an O vacancy holding one H in amorphous In-Ga oxide (In:Ga = 2:1), mean over sites / DD-PBE0 (remark: a learned potential made the glass; not checked against measurements; leaves out sites that trap nothing, so probably too deep for the whole film; some of its traps are shallow in r2SCAN, and may ionise in a larger cell) / (+/−) charge transition level below the CBM: -0.73 eV / E_C − ε(+1/-1) after any downhill hop in each charge state: -0.84 eV